Computed values

r2SCAN gives YPd2Al3 (space group P6/mmm) a net magnetic moment μ of 0.00 Bohr magnetons per atom.
r2SCAN+rVV10 predicts that Pa2N2Te (space group P-3m1) has a ρ_calc of 10.48 g cm⁻³, a decomposition energy (negative if stable) of 29 meV per atom, a cohesive energy (E_coh) of 6.98 eV per atom and a total density of states (TDOS) at EF of 0.55 per eV per atom.
r2SCAN+rVV10 gives barium monouranate(100) (space group P2_1/c) (remark: may be polar) a surface energy per unit area of 2.36 J m-2.
r2SCAN predicts that UAl2Si2 (space group P-3m1) has a net magnetic moment μ of 0.58 Bohr magnetons per atom.
r2SCAN+rVV10 gives CsWPt5Tl2(001) (space group P4/mmm) a surface energy per unit area of 0.41 J m-2.
r2SCAN predicts that a neutral oxygen vacancy defect (v_O) in KSrBi2O6 (space group P2_1/m) (μ_O at the O-rich limit) has a formation energy E_f of 1.32 eV.
r2SCAN predicts that Cs4Zr6SbTe11 (space group Pm) has an atomic volume of 37.4 Å^3/atom.
HSE06 predicts that BaSbO2Cl (space group Cmcm) has a calculated minimum direct energy gap of 4.04 eV.